First-principles data

DD-RSH-CAM predicts that orthorhombic AsLi₃ (Immm, no. 71) has a calculated band-gap energy of 1.94 eV.